Formula, Symmetry, System, Theory, "Near-Fermi-level density of states (DOS, window half-width ≈ 0.2 eV) [states/eV per atom]"
Ru5TiSi4, "P4/mmm, No. 123", "(110) slab, t_film = 4.2 Å", r²SCAN, 0.739